Computed values

At the r2SCAN+rVV10 level, Ti(CO₃)₂ (No. 194) shows a volume per atom of 12.3 Å³/atom.

At the r²SCAN level, FeCo₄SiB₂ (No. 140) shows a volume per atom of 9.6 Å³/atom.